| Crystal | Case | Theory | Remark | Solute segregation energy, referenced to a substitutional site in bulk CuAl2 (negative values favour segregation) [eV] |
|---|---|---|---|---|
| CuAl2 (θ phase) (211) twin boundary with P on Cu sites | substituting on the most compressed Cu site, one solute atom per 0.74 nm² | r2SCAN | not checked against measurements | -0.05 |